1. HgCd3S2Se2 (Pmm2): HSE06@PBE calculated bandgap 1.12 eV
2. Ta4WMo3N8 (C2/m), +1.5% biaxial strain in the (010) plane: DFT (PBEsol) calculated bandgap 0.00 eV